DFT-HSE06 gives the (100) surface of Sc3Se2S [Immm, no. 71] (9.4 Å thick) (remark: doubtful: it includes the strain energy of another functional's geometry) a surface energy σ of 0.93 J/m². HSE06+D3 gives a two-dimensional crystal of CdI2-type vanadium dibromide [P-3m1, no. 164] (2-layer slab) (remark: not the ground state) a largest atomic spin magnetic moment of 2.697 μB. MACE-MPA-0 (machine-learned potential) gives the (110) surface of Y5RuIr4 [P4/mmm] (9.6 Å film) a surface energy σ of 1.27 J/m². optB88-vdW gives a neutral vacant Ti site (13-fold site) in Ti3Ni4Si4 [C2/m, no. 12] (33-atom supercell, elemental reference states) (remark: doubtful: it includes the strain energy of another functional's geometry) a ΔEf of 3.36 eV. r²SCAN+SOC gives the (110) surface of cubic mercury difluoride (3.9 Å thick) an electron affinity of 5.88 eV. DFT-r2SCAN predicts that the (010) surface of ordered CaGa1.5Al0.5 [Cm, no. 8] (4.5 Å thick) has a WF of 3.75 eV. DFT-r2SCAN gives Pt-site Co (next to 3 Hf, 1 In and 8 Pt) in HfPt4In [P21/m, no. 11] (1 in every 16 substituted) a cell parameter a of 3.930 Å, a b of 5.588 Å, a cell parameter along the c axis of 9.751 Å, an average distance from the dopant site to its 12 nearest neighbors of 2.795 Å and a relative change in volume per atom of -0.711 %. DFT-HSE06 gives the (001) surface of bismuth indate [Pnma, no. 62] (5.6 Å thick) an electron affinity of 2.54 eV. vdW-DF2 gives a two-dimensional crystal of CoSb2O3Br2 [P-1, no. 2] (2-layer slab) (remark: not the ground state) an IP of 5.82 eV. optB86b-vdW gives the (100) surface of AgBGeO4 [I-4, no. 82] (4.9 Å thick) (remark: doubtful: it includes the strain energy of another functional's geometry) a surface energy σ of 0.61 J/m². rev-vdW-DF2 gives a neutral Sn-on-Pt antisite defect (site 4 of 4) in Pt9ZnSn2 [P4/mmm, no. 123] (supercell size: 24 atoms) a mean density of states in a window of roughly ±0.4 eV centred on EF of 0.322 states/eV per atom. DFT-PBEsol gives Te-site I (site 1 of 2) in La8GeP3Te4 [R-3m, no. 166] (1 in every 8 substituted) a substitution energy E_sub of 0.39 eV. PET-OMat-S (machine-learned potential) predicts that Sr3CaGe2S8 [C2, no. 5] has an atomic volume of 27.6 Å³/atom. MS-PBEl gives a neutral vacant Zr site in Zr4IrGa [I422, no. 97] (supercell size: 24 atoms) a mean density of states in a window of roughly ±0.4 eV centred on EF of 1.086 states/eV per atom. r²SCAN+rVV10 predicts that Ga-site Cr in 3R-silver gallate (1 in every 7 substituted) has a net spin magnetization integrated over the cell of 3 μB and a largest atomic spin magnetic moment of 2.875 μB. optB88-vdW predicts that Sn-site Pb (next to 1 Ge and 3 Sn) in Sn5Ge2Si5 [Pm, no. 6] (1 in every 10 substituted) (remark: doubtful: it includes the strain energy of another functional's geometry) has a substitution energy E_sub of 0.53 eV. DFT-PBEsol gives ordered InAs0.25Sb0.75 [I-42m, no. 121] an E_f of -0.10 eV per atom. SG4 gives a thin (110)-oriented layer of MgIr8 (approximately 12 Å thick, {100} in cubic notation, with platinum replacing the outermost iridium) a mean density of states in a window of roughly ±0.2 eV centred on EF of 1.140 states/eV per atom. DFT-r2SCAN gives the (11-20) surface of Hf4AuGaN2 [P-6m2] (8.0 Å film) a mean nearest-neighbour (NN) spacing of 2.301 Å, a distance between the top and bottom atomic planes of the slab of 6.882 Å and a closest atom–atom distance of 2.078 Å. DFT-PBEsol gives a neutral vacant Ti site (next to 2 C and 4 O) in Ti4CO5 [P-1, no. 2] (supercell size: 30 atoms) a mean density of states in a window of roughly ±0.4 eV centred on EF of 0.246 states/eV per atom. DFT-PBEsol predicts that Rb2NbCl4Br2 [I4/mmm, no. 139] has a c33 of 20.44 GPa, a c44 of 9.15 GPa, an isotropic Poisson ratio (VRH) of 0.274, a vL (polycrystal) of 2.560 km/s, a polycrystalline transverse sound velocity of 1.429 km/s and a ΘD (elastic) of 154.5 K. DFT-r2SCAN gives the (100) surface of TaW2 [C2/m, no. 12] (9.6 Å thick) a WF of 4.04 eV. WC predicts that the (010) surface of Hg2ZnS3 [Cmc21, no. 36] (3.5 Å thick) (remark: doubtful: it includes the strain energy of another functional's geometry) has a surface energy σ of 0.22 J/m². SevenNet-0 (machine-learned potential) gives a neutral vacant La site in La6SnO12 [R-3, no. 148] (38-atom supercell, elemental reference states) a ΔEf of 13.30 eV.